DFT results

Within RPBE//rev-vdW-DF2, star-C4 adsorbed on Si-terminated PtSi(011) (axes b < a < c) (star-C4: three bare carbon atoms around a fourth) (remark: the same calculation in rev-vdW-DF2 missed its lab check; the surface itself rearranges) is found to have an E_f (vs. CH4(g), H2(g)) of 11.82 eV. A Cl atom (bonded to Al; one of 3 alike) of intact adsorbed AlCl3 on Cl/Si(100)-(2×1) (1 ML, one Cl per dimer atom) (coverage 0.85 per nm²) was studied in HSE06 ΔSCF on r²SCAN+rVV10 geometries (remark: not checked against measurements), where its Cl 2p3/2 binding energy shift relative to Cl bonded to Al in gas-phase AlCl3 equals -2.28 eV. Within harmonic transition-state theory on RPBE//rev-vdW-DF2, H2(ads) + Cl(ads) → HCl(ads) + H(ads) on Al-terminated Al3Ti(110) (remark: DFT didn't follow the whole path) is found to have a log₁₀(k_1/s⁻¹), forward step, per site with θ = 1 for each adsorbed reactant, T = 200 °C of -4.5, a log₁₀(k_1/s⁻¹), forward step, per site with θ = 1 for each adsorbed reactant, T = 300 °C of -2.1, a log₁₀(k_1/s⁻¹), forward step, per site with θ = 1 for each adsorbed reactant, T = 400 °C of -0.4 and a log10 of the reverse rate constant in s⁻¹ at 300 °C, per site at unit coverages of 9.6. Within ωB97X-D3(BJ), the vapor-phase conversion of PtF6 and Al(CH3)3 into Pt(CH3)F5 and Al(CH3)2F by exchange of ligands is found to have a distance between the newly bonded Al and F atoms in the second product of 1.67 angstrom, a MBO of the newly formed Al–F bond in product 2 of 1.06 and a Hirshfeld charge at the Al center of the second product of 0.65 e. N-covered CoSi2(111) surface with Si termination (atomic N adlayer) (1.12 nm² cell) was studied in RPBE//rev-vdW-DF2 (remark: not checked against measurements; the surface itself rearranges; may be far too high, as forms that rebuild the surface were set aside), where its adlayer formation energy per adsorbate at 13.5/nm², with gas-phase N2 as the reference state equals 0.15 eV. Within DFT (r2SCAN), Zr-doped tetragonal HfO2 (P42/nmc, 25% cation substitution) with dopants sequentially filling adjacent cation planes perpendicular to the a axis of the polar phase (stress-free, Hf24Zr8O64 cell) (remark: the same calculation in r2SCAN+rVV10 missed its lab check) is found to have an energy relative to the polar o-phase (Pca2_1) of 69.9 meV per formula unit. the reaction Co(CH2CHCH2)(CO)2* → Co(CH2CHCH2)(CO)* + CO* on Al/Co-terminated CoAl(110) was studied in r²SCAN+rVV10//rev-vdW-DF2 (remark: this method puts whole depositions too far uphill; the energy of spin polarization is rev-vdW-DF2's; the slab's lower magnetic state isn't used), where its reaction energy for separately adsorbed reactants and products equals -0.37 eV. Within PBEsol ΔSCF on r²SCAN+rVV10 geometries, an I atom (bonded to 3 Cu of the surface; one of 3 alike) of reacted SiI4 (split into ISi (on Cu) and 3 × I (on Cu)) on pristine copper (111) substrate (coverage 1.14 per nm²) (remark: not checked against measurements; other products may be lower) is found to have a ΔBE(I 3d5/2) vs. I bonded to Si in SiI4(g) (adsorbate-free surface work function Φ added) of -2.21 eV.